Computed values

[HSE06 on r2SCAN geometries] low-density a-InGaZnO₄ (ρ = 4.75 g/cm³), In atom (bonded to 6 O; 2.65 Å from the defect) at interstitial H (charge +1; as a hydroxyl; nearest metals Zn at 2.6 Å, In at 2.6 Å, In at 2.7 Å, Ga at 3.3 Å and Ga at 3.6 Å) (remark: such values missed their lab check, which had only other elements; a learned potential made the glass; includes a lasting rearrangement of the glass): C_Q (e²qQ/h) of ¹¹⁵In = -154 MHz